According to mBEEF, ordered NaBr0.2I0.8 (No. 139) (remark: doubtful: it includes the strain energy of another functional's geometry) has a formation energy of -1.58 eV/atom.
At the GGA-PBEsol level, Mg5Ni (P4/mmm) shows a formation energy of -0.03 eV/atom.
According to rVV10, Sn6SiS2O6 (No. 160) has a formation energy of -1.40 eV/atom.
At the WC level, marcasite-type nickel diantimonide (remark: doubtful: it includes the strain energy of another functional's geometry) shows a formation energy of -0.23 eV/atom. Experiment gives it a formation enthalpy of -74.1 kJ/mol (ε).
At the revTPSS level, hafnium zirconium vanadium nitride (Hf2ZrVN2) (No. 6) (remark: doubtful: it includes the strain energy of another functional's geometry) shows a formation energy of -1.18 eV/atom.
At the PET-OMat-S+D3(BJ) (machine-learned potential) level, ZrTiS4Br4 (C2) shows a formation energy of -1.30 eV/atom.
According to r2SCAN+D4, Sr2OPo (No. 129) has a formation energy of -2.40 eV/atom.
At the DFT-LDA level, Sb3O4I (No. 123) shows a formation energy of -1.37 eV/atom.
According to r²SCAN, thortveitite-type indium germanate has a formation energy of -1.84 eV/atom.
At the DFT-LDA level, the Hf-Nb-Cr-In compound Hf6NbCr2In3 (No. 65) (remark: doubtful: it includes the strain energy of another functional's geometry) shows a formation energy of -0.09 eV/atom.
According to PET-MAD-S 1.6 (machine-learned potential), HgGa4P4Se (R3m) has a formation energy of -0.45 eV/atom.
At the PET-OMat-S (machine-learned potential) level, sodium indium telluride (NaInTe2) (No. 164) shows a formation energy of -0.54 eV/atom.